Computed values

Compound  Space group  Case  Theory  Remark  Result  lab value
ordered In<sub>0.5</sub>Al<sub>0.25</sub>Ga<sub>0.25</sub>Se  P1, No. 1  -1.6% biaxial strain in the (010) plane  DFT (PBEsol)  -  lattice parameter a 6.068 Å; lattice constant b 6.287 Å; c lattice constant 6.733 Å; calculated density 5.269 g/cm^3; mean nearest-neighbour (NN) spacing 2.557 Å; min. Al–1NN distance 2.401 Å  -
TiNbCd<sub>8</sub>  P4/m, No. 83  on the lattice of TiNbAu8  DFT (r2SCAN)  -  magnetic moment 0.36 Bohr magnetons per atom  -
Na<sub>4</sub>C<sub>4</sub>P<sub>3</sub>N  Amm2, No. 38  -  DFT (r2SCAN)  -  atomic volume 20.9 Å3/atom  -
MnFeCo<sub>3</sub>Ni<sub>3</sub>  C2/m, No. 12  on the lattice of MnFePd3Ni3  PBEsol+DMFT  -  computed VBM–CBM gap 0.00 eV  -
ordered Mg<sub>0.5</sub>Cd<sub>0.25</sub>Zn<sub>0.25</sub>Te  I-42m, No. 121  +2% biaxial strain in the (001) plane  hybrid DFT (HSE06)  -  computed VBM–CBM gap 2.31 eV  -
La2InTe  Pmmm  -  SCAN+rVV10  -  atomic volume 34.5 Å3/atom  -
Sc<sub>3</sub>Pd<sub>2</sub>Al<sub>4</sub>  P-6, No. 174  -  LAK  -  computed VBM–CBM gap 0.00 eV  -
TaWSi  P-62m, No. 189  -  LAK  -  computed VBM–CBM gap 0.00 eV  -
selenium  C222<sub>1</sub>, No. 20  -0.5% uniaxial strain along [100]  CAM-B3LYP  -  computed VBM–CBM gap 4.33 eV  unstrained Se (hexagonal, P3121): band gap 1.74 eV (300 K, direct)
cubic SrNbO<sub>3</sub>  -  -  LAK  -  D(E) averaged from about 0.2 eV below to about 0.2 eV above E<sub>F</sub> 0.247 states/eV per atom  -
Ba<sub>3</sub>ZrTi<sub>2</sub>O<sub>9</sub>  Amm2, No. 38  +0.5% biaxial strain in the (001) plane  DFT (PBEsol)  doubtful  direction-averaged hole mass m<sub>h</sub> (harmonic mean) 1.348 mₑ  -
CI<sub>2</sub>Se<sub>4</sub>  Pna2<sub>1</sub>, No. 33  -  r2SCAN+D3(BJ)  doubtful: it relaxed to a cell whose proportions differ from the given one's by over 8%  enthalpy of formation 0.12 eV/atom  -
Rb<sub>2</sub>PdNiH<sub>6</sub>  P-3m1, No. 164  -  OFR2  -  atomic volume 14.5 Å3/atom  -
KNbS<sub>2</sub>  P-6m2, No. 187  -  vdW-DF-C09  -  θ<sub>D</sub> from the mean sound velocity 429.0 K  -
tetragonal CHN  I4mm, No. 107  -  r2SCAN+D3(BJ)  doubtful: two programs disagree under rVV10  atomic volume 12.8 Å3/atom  -
Ni<sub>9</sub>ZnSi<sub>2</sub>  P4/mmm, No. 123  -  DFT (r2SCAN)  -  D(E) averaged from about 0.4 eV below to about 0.4 eV above E<sub>F</sub> 0.939 states/eV per atom  -